DFT results

When a Nb substitutional on Zr paired with a Sr substitutional on Zr in monoclinic zirconium(IV) oxide (net charge -1 e) is calculated with r²SCAN (remark: such values missed their lab check, which had only other elements), the initial-state Zr 3d core-level binding energy shift relative to the pristine crystal for an atom 2.8 Å from the defect center is -0.10 eV.

We ran r²SCAN on a La substitutional on Zr paired with a P substitutional on Si in zircon (ZrSiO4) (net charge -2 e) (remark: such values missed their lab check, which had only other elements) and found that its initial-state Zr 3d core-level binding energy shift relative to the pristine crystal for an atom 3.7 Å from the defect center is -0.92 eV and its initial-state Zr 3d core-level binding energy shift relative to the pristine crystal for an atom 4.3 Å from the defect center is -1.17 eV.

We ran r²SCAN on a Sr substitutional on Hf paired with interstitial H in hafnium zirconate [Pc, monoclinic] (polar orthorhombic phase, alternating Hf/Zr (001) layers, charge state -3) (remark: such values missed their lab check, which had only other elements) and found that its initial-state Zr 3d core-level binding energy shift relative to the pristine crystal for an atom 2.6 Å from the defect center is -0.71 eV.